First-principles data

DFT (r2SCAN) gives TiAl (space group P4/mmm, no. 123) (L10 structure, under a constant hydrostatic tension of 2 GPa, in tension along [001], other stresses relaxed, stress and strain counted from the hydrostatic state) (remark: past the first instability in r2SCAN) a strain enthalpy at 20% tensile strain of 223.5 meV atom⁻¹, a strain enthalpy at 22.5% tensile strain of 277.5 meV atom⁻¹, a strain enthalpy at 25% tensile strain of 335.4 meV atom⁻¹, a strain enthalpy at 27.5% tensile strain of 396.5 meV atom⁻¹, a strain enthalpy at 30% tensile strain of 459.9 meV atom⁻¹ and a strain enthalpy at 32.5% tensile strain of 524.9 meV atom⁻¹.